First-principles data

Y2ZrCu3 (space group P-3m1) | PET-OMat-S (machine-learned potential) | lowest zone-center optical phonon frequency (negative if imaginary) 52.05 cm^-1
ordered Ge0.625Si0.375 (space group Amm2, orthorhombic) | HSE06 | lowest zone-center optical phonon frequency (negative if imaginary) 72.67 cm^-1
HgCd3S2Te2 (space group P3m1) | r2SCAN | lowest zone-center optical phonon frequency (negative if imaginary) 17.35 cm^-1
SrMg2P2O8 (space group R-3, rhombohedral) | PBEsol | lowest zone-center optical phonon frequency (negative if imaginary) 73.84 cm^-1 | average electronic part of the relative permittivity 2.929 | n∞ (orientational average) 1.711 | birefringence (ne − no) -0.002
ThOHBr (space group R-3m, rhombohedral), lattice parameters set to ThOHCl values | HSE06+D3(BJ) | lowest zone-center optical phonon frequency (negative if imaginary) 70.89 cm^-1
TaMoPt2 (space group Cmmm, orthorhombic) | PET-OMAD-S (machine-learned potential) | lowest zone-center optical phonon frequency (negative if imaginary) 78.40 cm^-1
ordered LaAs0.5Sb0.5 (space group P4/mmm, tetragonal) | LDA | lowest zone-center optical phonon frequency (negative if imaginary) 69.08 cm^-1
Ti3TaN (space group Pm-3m, cubic) | PBEsol | lowest zone-center optical phonon frequency (negative if imaginary) 185.6 cm^-1
LaScNiCu (space group Amm2, orthorhombic) | PBEsol | lowest zone-center optical phonon frequency (negative if imaginary) 100.3 cm^-1 | EPC constant λ 0.524 | electronic mean free path at T = 300 K 2.997 nm
Rb3YCl6 (space group R-3, rhombohedral), lattice parameters set to Rb3LaCl6 values | HISS | lowest zone-center optical phonon frequency (negative if imaginary) 48.52 cm^-1
MgZn2In2Se6 (space group P1, triclinic), (100) biaxial strain, ε = -2% | r2SCAN | lowest zone-center optical phonon frequency (negative if imaginary) 45.41 cm^-1
Li2BaGeO4 (space group I-42m, tetragonal) | SevenNet-l3i5 (machine-learned potential) | lowest zone-center optical phonon frequency (negative if imaginary) 126.5 cm^-1
BeCu4S4Te (space group R3m, rhombohedral) | PET-OMAD-S (machine-learned potential) | lowest zone-center optical phonon frequency (negative if imaginary) 38.28 cm^-1
Ga3AlPSb3 (space group Cm) | PET-OMat-S (machine-learned potential) | lowest zone-center optical phonon frequency (negative if imaginary) 45.27 cm^-1
BaLa2SnO6 (space group R3, rhombohedral), +3% [0001] uniaxial strain, lateral dimensions fixed | r2SCAN | lowest zone-center optical phonon frequency (negative if imaginary) 68.09 cm^-1 | average electronic part of the relative permittivity 3.982 | n∞ (orientational average) 1.996 | birefringence (ne − no) -0.064
La2AlSbTe6 (space group Cm) | r²SCAN+D3(BJ) | lowest zone-center optical phonon frequency (negative if imaginary) -50.58 cm^-1